First-principles data

We ran PET-OMat-S (machine-learned potential) on BaYAgCuO5 [P4mm, tetragonal] (+1% biaxial strain in the (001) plane) and found that its energy relative to the unstrained structure is 2.029 meV atom⁻¹ and its mean biaxial stress (tension positive) is 2.335 GPa.